[r2SCAN] (012)-oriented barium aluminum niobate surface (#26) (remark: perhaps lowered by a distortion): surface energy = 0.81 J/m2
[r2SCAN] (111)-oriented Pt₆B surface (#15): surface energy = 1.72 J/m2
[r²SCAN+rVV10] CaPbTe2 (R-3m), (10-14) surface: surface energy = 0.39 J/m2
[r2SCAN] (110)-oriented Ta₄Rh₉Pt₇ surface (#6): surface energy = 2.31 J/m2
[r²SCAN+rVV10] Na2ZrSnTe4 (P2/c), (10-1) surface: surface energy = 0.35 J/m2
[r2SCAN] (0001)-oriented Hf₆Pb₃C₄ surface (#194): surface energy = 0.11 J/m2
[r²SCAN+U] (112)-oriented ferric arsenate surface (#63): surface energy = 0.53 J/m2
[r2SCAN] (213̄0)-oriented Zr₃N₂F₆ surface (#189): surface energy = 0.94 J/m2
[r²SCAN+D4] LaBr2 (P-3m1), (01-13) surface (remark: perhaps lowered by a distortion): surface energy = 0.21 J/m2
[r2SCAN] (104)-oriented GdBe₂Ge₂ surface (#139): surface energy = 0.78 J/m2
[r²SCAN+rVV10] In4SbAs3 (Pmn21), (230) surface: surface energy = 0.58 J/m2
[r²SCAN+D4] (001)-oriented Zr₃SeS surface (#129): surface energy = 0.18 J/m2
[r2SCAN] (011̄8)-oriented Mg₂Pd₄InSn surface (#166): surface energy = 1.06 J/m2
[r2SCAN] (116)-oriented CaPd₉Hg₂ surface (#139): surface energy = 1.15 J/m2
[r2SCAN] (0001)-oriented Zn₈Al₈BiAs₇S₈ surface (#160) (remark: may be polar): surface energy = 0.76 J/m2
[r2SCAN] (022̄1)-oriented Mg₂CuZn₃ surface (#166): surface energy = 1.16 J/m2
[r²SCAN+rVV10] (110)-oriented RbKSn₂ surface (#142): surface energy = 0.33 J/m2
[r2SCAN] (210)-oriented MgCdTe₂ surface (#115): surface energy = 0.42 J/m2
[r²SCAN+U] Ba9Ca3La4Fe8O30 (P1), (010) surface (remark: may be polar): surface energy = 1.08 J/m2
[r²SCAN+rVV10] Tl2WO4 (P-1), (001) surface: surface energy = 0.26 J/m2
[r2SCAN] (010)-oriented Tm₂BeO₄ surface (#62): surface energy = 1.36 J/m2
[r2SCAN] Ba4Sb2Te (I-42d), (001) surface (remark: may be polar): surface energy = 0.55 J/m2
[r2SCAN] (111)-oriented Sc₈In₂₃MoS₄₇Cl surface (#1): surface energy = 0.27 J/m2
[r2SCAN] Na3Ge3TaSi2O14 (P1), (010) surface: surface energy = 1.07 J/m2
[r2SCAN] (010)-oriented Hg₂CdZnS₄ surface (#25): surface energy = 0.46 J/m2
[r2SCAN] Hf2SiC (P63/mmc), (10-10) surface: surface energy = 1.88 J/m2
[r2SCAN] (0001)-oriented Sr₅Ca₂Mg₄O₅N₄ surface (#160): surface energy = 1.03 J/m2
[r²SCAN+rVV10] (100)-oriented barium hexaboride surface (#221): surface energy = 2.67 J/m2
[LDA] (101̄0)-oriented LaAg₃₅ surface (#187): surface energy = 1.09 J/m2
[r²SCAN+rVV10] (010)-oriented Ga₁₇O₂₁N₃ surface (#8): surface energy = 1.78 J/m2
[r2SCAN] BaZr2GeO (P4/nmm), (001) surface: surface energy = 0.15 J/m2
[r2SCAN] (001)-oriented Ca₂TiO₄ surface (#61): surface energy = 0.96 J/m2